DFT results

## Si-I, substitutional boron atom (B_Si), q = -1, no scattering by free electrons or holes
PBEsol (partly with r2SCAN force constants) + T-matrix and Boltzmann transport results
remark: the same calculation in r2SCAN missed its lab check on dopants that give free carriers
κ_lat(300 K) at a defect concentration of 1×10¹⁷ cm⁻³: 131 W/m·K
phonon thermal conductivity at 300 K and a defect density of 1 × 10¹⁸ cm⁻³: 131 W/m·K
κ_lat(300 K) at a defect concentration of 1×10¹⁹ cm⁻³: 127 W/m·K
κL at 300 K with 1 × 10²⁰ defects/cm³: 107 W/m·K
300 K lattice thermal conductivity at a defect density of 1E21 cm-3: 63.5 W/m·K

## amorphous In-Ga-Zn-O (In:Ga:Zn = 1:4:1), In atom (neighbours O at 2.13, 2.17, 2.20, 2.23, 2.29 and 2.44 Å; nearest metal Ga at 3.29 Å; 5.29 Å from the defect) at an O vacancy (charge +1; the missing O was bonded to 3 Ga; nearest metals Ga at 1.7 Å, Ga at 2.1 Å, Ga at 2.4 Å, Ga at 3.4 Å and In at 3.6 Å)
LAK on r2SCAN geometries results
remark: not checked against measurements; a learned potential made the glass; the isotropic part lacks core polarization; this form is never the stable one in HSE06
isotropic ¹¹⁵In HFCC: 54.1 MHz
principal hyperfine parameter Aii of ¹¹⁵In (smallest in magnitude): 51.7 MHz
middle eigenvalue of the In-115 hyperfine matrix (ordered by magnitude): 51.8 MHz
principal ¹¹⁵In hyperfine coupling constant of greatest magnitude: 58.6 MHz

## W on Hf's site in a stack of orthorhombic Hf0.5Zr0.5O2 between W(001) electrodes, at interface 1, 1.7 Å from the electrode's outer plane, bonded to 6 O, 7.5×10¹³ per cm²
r²SCAN results
remark: one site in one model; the defect moves or rebonds away from this site; includes another atom's leaving its site
Bader electrons gained by the electrode from the defect: -1.45
length of the shortest bond formed by the W atom, with O: 2.01 Å
net atomic charge of W from Bader analysis: 0.15 e

## Cu2O(100) with 5.6 bridging OH per nm² (a model of copper's native oxide), reaction butanal → butanal* (bound by its C and its O), 1.43 nm² cell
r2SCAN+rVV10 results
dTS(C–O) of the bond formed in the reaction: 1.82 Å
dTS(O–Cu) of the bond formed in the reaction: 2.09 Å
lower bound on the imaginary frequency of the transition state: 172 cm^-1
zero-point energy correction to the transition-state energy relative to the separated reactants: 0.03 eV

## Cl substituting for Al at the coincidence interface of Al3Sc(111) with Ti(0001), one solute atom per 0.87 nm², matched at 1:4 surface cells, rotated by 0°, Ti strained by -1.6% and -1.6%
r²SCAN results
remark: not checked against measurements; an idealized interface, with no sites tried inside the Ti; the conductor would break within itself first
free-surface segregation energy from a substitutional site in bulk Al3Sc (negative if bound) (solute on the Ti fracture surface): -4.06 eV

## face-centered cubic Pt, substitutional rhenium atom (Re_Pt)
GGA-PBEsol results
remark: this method missed its lab check
change in defect formation energy at -1.5% volumetric strain under hydrostatic deformation: -24 meV
change in defect formation energy at +1.5% volumetric strain under hydrostatic deformation: 24 meV
strain-induced change in formation energy, (111) biaxial strain of -2%: 35 meV
strain-induced change in formation energy, (111) biaxial strain of +2%: 85 meV
formation energy change ΔE_form (uniaxial stress ∥ [100], -1% strain): -1 meV
formation energy change ΔE_form (uniaxial stress ∥ [100], +1% strain): 4 meV

## clean ruthenium (0001) surface, ordered monolayer of the phosphonic acid C11H26NO3P (R-PO(OH)2 → RPO3H* + ½ H2, R = 11-aminoundecyl)
BEEF-vdW on rev-vdW-DF2 geometries results
remark: this kind of calculation missed its lab check
surface density that minimises the energy per adsorbed molecule (3.17, 3.97 and 4.54 compared): 3.17 molecules/nm²

## pair of neutral As and La atoms in vacuum, energies in the center-of-mass system, classical scattering by the repulsive branch of the lowest state identified
scalar-relativistic ωB97M-V results
remark: not checked against measurements
diffusion cross section at 100 eV: 5.23 Å²
diffusion cross section at 300 eV: 3.22 Å²
diffusion cross section at 1000 eV: 1.76 Å²
diffusion cross section at 3000 eV: 0.922 Å²

## InGaZnO₄ with an amorphous structure, O atom (neighbours Ga at 1.83 Å (which has 4 O), Zn at 2.02 Å (5 O), In at 2.06 Å (5 O)), melt-quench model no. 5, without defects, 1 eV smearing, energy calibration from the experimental ZnO peak position
LAK with a full core hole on r2SCAN geometries results
remark: not checked against measurements; a learned potential made the glass
O K-edge XANES peak height (absolute cross section, peak 1 of 3): 0.72 Mb
O K-edge XAS intensity at the top of peak 2 of 3 (as a cross section): 0.81 Mb
σ_abs at the 3rd of 3 O K-edge peaks: 0.92 Mb

## the second transition state in the aqueous cleavage of the Si-Cl bond of Si(SiH3)3-Cl (a cluster model of silicon after a halogen's etch) by HO2⁻ (keeping its O-O bond), 3 further explicit waters, etchant at 1 mol/L, associative path; at this point: Si-Cl breaks and H transfer
ωB97M-V/SMD//B3LYP-D4 results
WBI(Si–Cl_leaving): 0.17
net atomic charge of the silicon centre from intrinsic atomic orbitals: 0.43 e
leaving-chlorine IAO charge: -0.75 e

## a-Al₂O₃ slab with 7.2 surface OH per nm², reaction O-H* + WCl5 → O-WCl4* + HCl at a full inhibitor layer of bis(dimethylamino)dimethylsilane (bound by SiMe2(NMe2)2 + H* → SiC4H12N* + C2H7N; 1.8 per nm²), less one molecule per cell,, 1.11 nm² surface unit cell
HSE06-D3(BJ)//r2SCAN+rVV10 results
remark: not checked against measurements; one patch of a glass that a learned potential made; the slab has a lower form
ETS relative to the separated reactants: -1.47 eV
energy barrier with respect to the adsorbed state: 0.64 eV
change in transition-state energy on inhibition, inhibited minus uninhibited, most favourable site on each surface: 0.07 eV
ΔE, separated reactants → adsorbed products: -2.38 eV
ΔE_rxn (separated reactants → separated products): -1.93 eV

## zinc-blende-type AlN alloyed with Sc at a cation fraction of 20.8%, stress-free, Al₃₈Sc₁₀N₄₈ SQS supercell, one configuration
r2SCAN+rVV10 results
remark: not checked against measurements
energy relative to the wurtzite-type (B4) structure: 89.2 meV per formula unit

## CH₃CH₂CH₂CH* dissociation to CH₃CH₂CH₂C* + H* over Si-terminated HfSi(210) (lattice constants b < c < a)
RPBE//rev-vdW-DF2 results
reaction barrier measured from the adsorbed reactant: 1.15 eV

## •Si≡Si3 defect near the HfO₂/Si(001) interface, 0.7 Å into the Si from interface 2, the lower (001) face of Si against HfO2, total charge +1, reaction: Si-H → bare Si + H in a nearby bond
r2SCAN + transition-state theory with a kT/h prefactor results
remark: one path at one site in one model; a carrier stays in the bands, so the reacting atoms have another charge; the same calculation in HSE06 missed its lab check
log10 kf (kf in s⁻¹, ZPE-corrected) at 125 °C: -10.1
log10 kf (kf in s⁻¹, ZPE-corrected) at 400 °C: -0.5

## amorphous In-Ga-Zn oxide (In:Ga:Zn = 3:2:1), In atom (with a share of the trapped electrons; neighbours O at 2.13, 2.21 and 2.46 Å; nearest metal Ga at 2.89 Å; 3.28 Å from the defect) at interstitial H (charge -1; as a hydroxyl; nearest metals Ga at 2.4 Å, Zn at 2.6 Å, In at 2.7 Å, Ga at 2.8 Å and In at 2.9 Å)
r²SCAN results
remark: a learned potential made the glass; it may ionize in a larger cell; metals trap two of the electrons, and in HSE06 such forms are almost never as stable as charge +1
s-electron gain inside the atomic sphere vs. the same atom with no defect: 0.26

## P adatom on Al/Rh-terminated RhAl(110)
r2SCAN+rVV10//rev-vdW-DF2 results
remark: the same calculation in rev-vdW-DF2 missed its lab check
formation energy referenced to gas-phase PH₃ and H₂: -0.96 eV

## Si substituting for Ru at the Σ9 (221)[1-10] symmetric tilt grain boundary in CsCl-type RuAl, 1.25 solute atoms per nm²
r²SCAN results
minimum Si-Ru distance: 2.36 Å
minimum Si-Al distance: 2.46 Å
silicon solute charge by Bader partitioning: -0.24 e
increase in normal expansion over the pure, solute-free grain boundary: 0.02 Å

## amorphous In-Ga-Zn oxide (In:Ga:Zn = 2:1:2), In atom (bonded to 5 O; 3.73 Å from the defect) at an O vacancy holding one H (charge -1; as H on metal; the missing O was bonded to 3 In and 1 Ga; nearest metals Ga at 1.6 Å, In at 2.2 Å, In at 2.4 Å, In at 2.5 Å and Ga at 3.4 Å)
r²SCAN results
remark: not checked against measurements; a learned potential made the glass; it may ionize in a larger cell; metals trap two of the electrons, and in HSE06 such forms are almost never as stable as charge +1; includes a lasting rearrangement of the glass; without the cell's charged background, about 0.2 eV higher per unit of positive charge; with the core hole its sign may differ
In 1s binding energy shift without final-state effects, relative to the In average in the defect-free film: -0.09 eV
In 1s binding energy shift in the initial-state approximation, relative to the same atom without the defect: -0.07 eV

## AlNi (Pm3̄m), interstitial aluminum (Alᵢ)
RPBE + defect scattering theory results
remark: not checked against measurements; a host atom left its site as it relaxed; may depend on the cell's size
specific residual resistivity (dilute limit): 10.9 μΩ cm per at.%

## wurtzite GaN (P63mc), F on N's site, neutral, F relaxed off the site, like an interstitial beside a vacancy, 1e20 defects/cm³, averaged over directions
r2SCAN + T-matrix and Boltzmann transport results
remark: this method missed its lab check; rough, as an atom is too loosely held to be harmonic
phonon thermal conductivity at 300 K with the defect's mass mismatch but unchanged force constants: 239 W/m·K
lattice thermal conductivity at 300 K with defect scattering from force-constant changes only: 75.9 W/m·K

## aqueous-phase Si–N bond breaking by HCl in silicon nitride modeled by the Si(NH₂)₃-NHSiH₃ cluster, microsolvated by 3 additional H2O, c(preassociated etchant) = 1 mol/L, associative path
ωB97M-V/C-PCM//B3LYP-D4 results
remark: this method missed its lab check
ΔG of the reactant complex vs. separated reactants (25 °C): -38.2 kJ/mol
ΔG of TS1 for Si-Cl bond formation at 25 °C with respect to the separate reactants: 30.6 kJ/mol
Gibbs free energy change for forming the intermediate adduct from the separated reactants at 25 °C: 27.5 kJ/mol
Gibbs energy of the Si–N cleavage transition state (TS2) at 25 °C measured from the reactants at infinite separation: 44.2 kJ/mol
ΔG of the product complex vs. separated reactants (25 °C): -42.2 kJ/mol

## c-BN, zinc interstitial (Znᵢ)
r2SCAN with HSE06 band edges results
remark: a lower state may be missing; a further charge may be stable
highest stable charge state: 2 e

## Co (P63/mmc), free-standing 0.98 nm diameter [2-1-10] nanowire, 18 atoms per repeat
r2SCAN on rescaled PBEsol geometries results
remark: this method missed its lab check on elements' work functions
work function Φ: 4.47 eV

## H interstitial in amorphous In-Ga-O (In:Ga = 1:2), charge: -1, H–In bond: 1.77 Å, H–Ga bond: 1.94 Å, nearest O to H: 2.34 Å
r²SCAN results
remark: a learned potential made the glass; this method's wavenumbers just missed their lab check
frequency of the highest harmonic H mode: 1717 cm^-1
Bader atomic charge of H: -0.41 e

## bixbyite In₂O₃ (Ia3̄), fluorine-hydrogen pair (Fᵢ–Hᵢ), charge 0, C1 symmetry, atom: the defect's H, with 1 O as neighbours
r²SCAN results
on-site force constant along the stiffest axis (all other atoms fixed): 41.8 eV/Å²
self-force constant along the middle principal axis with the rest of the lattice frozen: 3.39 eV/Å²
on-site force constant along the softest direction (all other atoms fixed): 3.16 eV/Å²
harmonic ZPE(H) − ZPE(D): 93 meV

## the reaction Ti(CH3CH(CH3)OH)(CH3CH(CH3)O)N* → Ti(CH3CH(CH3)O)N* + CH3CH(CH3)OH* on N/Ti-terminated TiN(100)
harmonic transition-state theory on rev-vdW-DF2 results
remark: this method missed its lab check on barriers
log10 of the rate constant of the forward reaction in s⁻¹ at 200 °C: 4.4
log10 of the rate constant of the forward reaction in s⁻¹ at 300 °C: 5.8
log10 of the rate constant of the forward reaction in s⁻¹ at 400 °C: 6.8

## monoclinic (P21/c) Hf0.5Zr0.5O2 with Nb on 6.25% of the cation sites and N on 3.12% of the anion sites, stress-free, one quasi-random Hf15Zr15Nb2O62N2 cell
r2SCAN+rVV10 results
remark: not checked against measurements
orientationally averaged ε∞: 4.93

## gas-phase dissociative electron attachment e⁻ + Hf(NHMe)4 → Hf(NHMe)3⁻ + NHMe
r2SCAN-D4//ωB97X-D3(BJ) results
remark: not checked against measurements
thermochemical onset at 0 K: 3.92 eV

## reaction SiH₃SiH₂* → SiH₃* + SiH₂* on Ru/Si-terminated CsCl-type RuSi(110)
rev-vdW-DF2 results
remark: this method missed its lab check; a bond is so stretched that an adsorbate may be little more than its pieces
reaction barrier measured from the adsorbed reactant: 0.89 eV

## elementary step *SiI₂OC(CH₃)(CHC(CH₃)(O)) → *SiIOC(CH₃)(CHC(CH₃)(O)) + *I on the Si termination of RhSi(011) (structure type MnP, cell axes b < a < c)
optB88-vdW//rev-vdW-DF2 results
remark: the same calculation in rev-vdW-DF2 missed its lab check; the barrier may be too low, as DFT didn't follow the whole path
reaction barrier measured from the adsorbed reactant: 0.35 eV

## LuOs₂Si₂ (I4/mmm), r²SCAN geometry
HSE06 + Boltzmann transport with a constant mean free path results
remark: the same calculation in r2SCAN missed its lab check
ordinary RH at 295 K (H ∥ a, low-field limit, negative if electron-like): 1.83 ×10⁻¹⁰ m³/C
ordinary Hall coefficient R0 in the low-field limit (T = 295 K, H ∥ c, negative for electrons): 2.64 ×10⁻¹⁰ m³/C
ordinary Hall coefficient R0 in the weak-field limit at 295 K, averaged over directions (negative for electron-like carriers): 2.10 ×10⁻¹⁰ m³/C

## O interstitial in amorphous In-Zn-O (In:Zn = 1:5), site where the 0 charge state forms a peroxide anion, one O coordinated to three Zn at 1.99, 2.01 and 2.30 Å, the other to two Zn at 1.96 and 2.05 Å
DD-PBE0 results
remark: a learned potential made the glass; not checked against measurements, and a related check on crystals missed; a single hole may be bound too weakly; one site in one model
(0/−1) CTL below the CBM: 0.15 eV
(−1/−2) CTL below the CBM: 1.20 eV
acceptor ionization energy (0/−1): 2.52 eV
(−1/−2) CTL above the VBM: 1.47 eV